First-principles data

According to r²SCAN's harmonic phonons, MgZn2S3 (space group Cmc21) has a fixed-lattice zero-point renormalisation (ZPR) of the bandgap using r2SCAN phonons of -142 meV and a vibrational correction to E_g at 300 K and fixed lattice constants from r2SCAN lattice dynamics of -257 meV.
At the r²SCAN's harmonic phonons level, MgSO4 (space group Cmcm) shows a fixed-lattice zero-point renormalisation (ZPR) of the bandgap using r2SCAN phonons of -776 meV and a vibrational correction to E_g at 300 K and fixed lattice constants from r2SCAN lattice dynamics of -914 meV.
According to r²SCAN's harmonic phonons, zircon-type ScAsO4 (space group I41/amd) has a fixed-lattice zero-point renormalisation (ZPR) of the bandgap using r2SCAN phonons of -596 meV and a vibrational correction to E_g at 300 K and fixed lattice constants from r2SCAN lattice dynamics of -724 meV.